Computed values

We ran DFT-HSE06 on Co_Hf in ordered Hf0.5Zr0.5O2 in No. 7 (polar orthorhombic phase, Hf and Zr in alternate (001) planes, charge -2, spin 3/2, about C1 symmetry, nucleus: Co with 6 O at 2.08 to 2.28 Å, part of the defect and with the most spin) (remark: transition-metal guests' couplings missed their lab check; the orbital term is left out, and may be large) and found that its one-third of the trace of the ⁵⁹Co hyperfine tensor is -168 MHz and its anisotropic ⁵⁹Co hyperfine parameter b (A∥ = a + 2b) is -9.19 MHz.

We ran r2SCAN on HSE06 geometries on Co_Hf in hafnon (hafnium silicate) (charge +1, spin 3, about C1 symmetry, nucleus: Co with 5 O at 1.93 to 2.13 Å, part of the defect and with the most spin) (remark: transition-metal guests' couplings missed their lab check; a lower, rearranged state exists; the ground state is unsure; the orbital term is left out, and may be large; in a test radical the isotropic part was over 25% off the all-electron value) and found that its one-third of the trace of the ⁵⁹Co hyperfine tensor is -101 MHz and its anisotropic ⁵⁹Co hyperfine parameter b (A∥ = a + 2b) is 20.4 MHz.